Simulation summary

| Crystal | Symmetry | System | Theory | Result |
|---|---|---|---|---|
| orthorhombic ZnMg₂STe₂ | Imm2, #44 | - | DFT (PBEsol) | softest optical mode frequency at q = 0 (negative if unstable) 43.64 cm^-1; relative permittivity ε_r (electronic contribution, averaged over directions) 6.110; isotropically averaged refractive index n(λ → ∞) 2.472 |
| BaAg2Ge2 | I4/mmm | - | rev-vdW-DF2 | softest optical mode frequency at q = 0 (negative if unstable) 44.34 cm^-1 |
| orthorhombic In₃CdRh₂ | Fmmm, #69 | - | PET-MAD-S 1.6 (machine-learned potential) | softest optical mode frequency at q = 0 (negative if unstable) 23.16 cm^-1 |
| Fe2CoNiPd4P4 | I-42m | +6.75% shear strain between [100] and [001] | DFT (PBEsol) | softest optical mode frequency at q = 0 (negative if unstable) 67.52 cm^-1 |